1. interstitial hydrogen in amorphous indium gallium zinc oxide (In:Ga:Zn = 2:1:3), mean for oxygen sites bound to 4 In: r²SCAN (remark: a learned potential made the glass; not checked against measurements) relative site energy versus the average O site (q = +1) 0.13 eV
2. 4H-SiC(0001), with one H on each top Si atom, after adsorbing 6.1 O per nm², removal of one surface atom as SiO(g), 0.98 nm² cell: rev-vdW-DF2//r2SCAN+rVV10 (remark: not checked against measurements; a rebuilt layer, which a real surface needn't reach; an upper bound; on the hexagonally stacked one of this polytype's two terraces; this coverage is unstable against its neighbours, or a lower structure was missed) E_rem, lowest value among the sites found, any ligands sourced from the surface 9.00 eV
3. bare Ta(110), ordered monolayer of the phosphonic acid C18H39O3P (R-PO(OH)2 → RPO3H* + ½ H2, R = octadecyl), 5.21 molecules per nm², 2 per cell: r2SCAN+rVV10 on rev-vdW-DF2 geometries (remark: not checked against measurements) monolayer formation energy per molecule from the uncoated substrate and the vapor (negative values favorable) -4.65 eV, work function of the bare surface 5.00 eV
4. gaseous C2F6, name: hexafluoroethane: ωB97M-V//ωB97X-D3(BJ) (remark: not checked against measurements; the ion is at best metastable) adiabatic EA with a considerably stretched optimized anion -0.95 eV, VDE (pronounced bond lengthening in the anion) 2.74 eV
5. amorphous phase of In-Ga-Zn-O with 1:1:2 cation stoichiometry, Zn atom (bonded to 4 O; 2.74 Å from the defect) at interstitial H (charge -1; as H on metal; nearest metals Zn at 1.7 Å, Zn at 1.9 Å, In at 2.2 Å, Zn at 2.7 Å and Ga at 3.5 Å): r²SCAN (remark: such values missed their lab check; a learned potential made the glass; usually not the lowest form at this charge) nuclear quadrupole coupling constant C_Q of ⁶⁷Zn 24.7 MHz, EFG asymmetry parameter η 0.42
6. gaseous SiH(OMe)3, name: trimethoxysilane: r2SCAN-D4//ωB97X-D3(BJ) (remark: not checked against measurements) vertical ionization potential 9.66 eV, adiabatic ionisation potential (AIP) 9.23 eV
7. amorphous form of AlF3, reaction Al(PMe3)* + 3 F* → Al vacancy + AlF3(PMe3)(g) at a top Al atom (originally bonded to 5 F), 1.39 nm² supercell: RPBE//r2SCAN+rVV10 (remark: not checked against measurements; a state may be metastable; one site of one small amorphous model) energy cost of releasing the etch product from the surface into the gas phase 1.72 eV
8. the gas-phase dissociation In(MeCp)Me⁺ → In(MeCp) + CH3⁺: ωB97M-V//ωB97X-D3(BJ) (remark: not checked against measurements) ΔE_diss(0 K) 4.31 eV
9. Ga solute diffusion along the fcc-Al Σ7 (321)/[-111] symmetric tilt GB: PBEsol (remark: the same calculation in r2SCAN missed its lab check) ΔE_sub of Ga relative to the most stable Ga state there 0.00 eV, energy of substitutional Ga paired with an Al-site vacancy, relative to the lowest-energy Ga state there 0.35 eV, ΔE of the Ga interstitial or interstitialcy vs. the most stable Ga configuration there 0.28 eV
10. ZrCl4 adsorption on clean Ia-3 Y2O3(111), molecular adsorption, coverage 0.52 nm⁻²: r2SCAN+rVV10 shortest bond length between an Cl atom of the adsorbate and an Y atom of the surface 2.87 angstrom, shortest bond length between an Zr atom of the adsorbate and an O atom of the surface 1.88 angstrom, largest Δr(Zr–Cl) upon adsorption 0.235 angstrom
11. α-quartz SiO2 (space group P3221), P on Si's site next to a vacancy of O, net spin 0 μB at charge +3 and 1 μB at charge +2, in a metastable form at charge +2: DD-r2SCAN (remark: it has rearranged away from the named sites; the pair isn't bound at some charges; an unsure charge correction; such values missed their lab check) classical (Franck-Condon) emission energy for radiative electron capture at charge +3 3.10 eV, E_abs for electron photoemission to the conduction band from q = +2 (vertical) 7.94 eV, photon energy of vertical emission on hole capture at charge +2, if radiative 2.64 eV, vertical absorption energy for exciting a valence band electron to the defect at charge +3 7.48 eV
12. NiSi (space group Pnma), interstitial Co: r²SCAN (remark: not checked against measurements; it pushes an atom of Ni off its site) E_sol(Co) vs. bulk Co 0.73 eV
13. m-hafnium(IV) oxide, Ir replacing Hf (IrHf), spin magnetic moments of 3 and 2 μB in charge states +2 and +1, respectively, metastable in charge state +1: DD-r2SCAN (remark: the spin is unsure; the host also self-traps holes; such values missed their lab check) photon energy of vertical emission on hole capture at charge +1, if radiative 0.44 eV, vertical absorption energy for exciting a valence band electron to the defect at charge +2 2.15 eV
14. amorphous In-Ga-Zn oxide (In:Ga:Zn = 1:4:1), O atom (bonded to 3 Ga; 3.65 Å from the defect) at interstitial H (charge -1; as a hydroxyl; nearest metals Ga at 2.4 Å, Ga at 2.4 Å, Ga at 2.4 Å, Ga at 2.5 Å and Ga at 2.8 Å): HSE06 on r2SCAN geometries (remark: such values missed their lab check; a learned potential made the glass; it may ionize in a larger cell; metals trap two of the electrons, and in HSE06 such forms are almost never as stable as charge +1) nuclear quadrupole coupling constant C_Q of ¹⁷O 3.84 MHz
15. gas-phase reaction CoCp(chd) + NH3 → Co(NH2)(chd) + CpH, chd: 1,3-cyclohexadiene: r2SCAN-D4//PBE0-D3(BJ) (remark: not checked against measurements; a ground state's spin is unsure) 298 K reaction enthalpy 206.9 kJ mol⁻¹
16. beta-Si3N4 (0001) with 6.0 OH and 6.0 NH groups per nm², MoO2Cl2 adsorbed on a full inhibitor layer of (dimethylamino)trimethylsilane (bound by SiMe3(NMe2) + H* → SiC3H9* + C2H7N; 2.0 per nm²), less one molecule per cell,, surface cell area 1.50 nm²: r2SCAN+rVV10 (remark: the slab has a lower form) d_min(O_molecule–H_surface) 1.80 angstrom, d_min(Mo_molecule–O_surface) 2.18 angstrom, elevation of the precursor's Mo above the highest non-hydrogen atom of the undisturbed layer -0.3 angstrom, adsorbate net charge from Bader analysis -0.10 e